r2SCAN run on Ta2CF2 (P-3m1) finished: net magnetic moment = 0.00 μB per atom
r2SCAN+rVV10 run on pyrochlore Lu2Ti2O7 finished: net magnetic moment = 0.00 μB per atom
r2SCAN run on ZrTaCo4 (F-43m) finished: net magnetic moment = 0.83 μB per atom
HSE06 run on Tm2SnTe (I41/amd) (remark: 4f moments left out) finished: net magnetic moment = 0.00 μB per atom
r2SCAN+rVV10 run on Cd2TeS (P3m1) finished: net magnetic moment = 0.00 μB per atom
r2SCAN+rVV10 run on Nd2BeSb4 (P-4m2) (remark: 4f moments left out) finished: net magnetic moment = 0.00 μB per atom
HSE06 run on Zn2GeS4 (I-4) finished: net magnetic moment = 0.00 μB per atom
r2SCAN run on Y2V2O7 (Fd-3m) finished: net magnetic moment = 0.18 μB per atom
r2SCAN+rVV10 run on C6O2N4F6 (P21/c) finished: net magnetic moment = 0.00 μB per atom
r2SCAN+rVV10 run on Pt2In3 (P-3m1) finished: net magnetic moment = 0.00 μB per atom
r2SCAN run on ordered Pd2Ge0.5Si0.5 (Pnma) finished: net magnetic moment = 0.00 μB per atom
r2SCAN+rVV10 run on Cu2CrS4 (P-42m) finished: net magnetic moment = 0.00 μB per atom
r2SCAN run on Ba2Ga6O11 (Pnnm) finished: net magnetic moment = 0.00 μB per atom
r2SCAN run on Ag2VO2(PO4) (C2/m) finished: net magnetic moment = 0.00 μB per atom
r2SCAN run on La2Co2Ag (Cmmm) finished: net magnetic moment = 0.00 μB per atom
r2SCAN run on CuW23N48 (C222) finished: net magnetic moment = 0.07 μB per atom